Calculated properties

Task: estimate the HSE06 result for the (C_Si + P_Si) complex in 4H-silicon carbide (P63mc, #186) (4H polytype, charge 0, spin 1/2, on the quasi-cubic site of Si and the quasi-cubic site of Si, about C1 symmetry, nucleus: Si with 4 C at 1.88 to 1.90 Å, 2.67 Å from the atom with the most spin) (remark: this charge is never the stable one).
Answer: N↑ − N↓ in the atom's Voronoi cell 0.034 electrons, s-projected spin magnetization within the atom's PAW sphere 0.006 electrons, site-projected net spin of p character (PAW sphere) 0.007 electrons and d-orbital spin population in the atom's PAW sphere 0.007 electrons

Q: What does HSE06 on r2SCAN geometries give for an In atom (with a share of the trapped electrons; neighbours O at 2.11, 2.13 and 2.18 Å; nearest metal Ga at 2.75 Å; 1.49 Å from the defect) at an O vacancy (charge 0; the missing O was bonded to 1 In and 2 Ga; nearest metals In at 1.5 Å, Ga at 1.8 Å, Ga at 2.5 Å, Ga at 3.0 Å and Ga at 3.6 Å) in amorphous indium-gallium oxide (1:1 In:Ga) (remark: such values missed their lab check, which had only other elements; a learned potential made the glass)?
A: The ¹¹⁵In NMR quadrupolar coupling parameter C_Q is 164 MHz and the quadrupole asymmetry parameter η is 0.75.